Calculated properties

With transition-state theory on HSE06-D3(BJ)//r2SCAN+rVV10, we obtain for the reaction Si3H8(g) → SiH(SiH3)2* + H* (dissociative adsorption; SiH(SiH3)2 goes to the Sn atom and H to the Ge atom) at neighbouring atoms of two dimers in one row (bare Ge and bare Sn) on clean Ge(001)-2×1 (2.56 nm² cell) (remark: r2SCAN+rVV10 missed its lab check on barriers; a state with two lone dangling bonds may have a lower, spin-polarized form) a log10 of the rate of crossing the barrier in s⁻¹ (from the gas at 1 Torr, per free site, 300 °C) of 1.7, a log10 of the rate of crossing the barrier in s⁻¹ (from the gas at 1 Torr, per free site, 400 °C) of 1.6, a log10 of the rate of crossing the barrier in s⁻¹ (from the gas at 1 Torr, per free site, 500 °C) of 1.5, a log10 of the rate constant of crossing the barrier in s⁻¹ (from the adsorbed state, 300 °C) of 5.3, a log10 of the rate constant of crossing the barrier in s⁻¹ (from the adsorbed state, 400 °C) of 6.5 and a log10 of the rate constant of crossing the barrier in s⁻¹ (from the adsorbed state, 500 °C) of 7.3.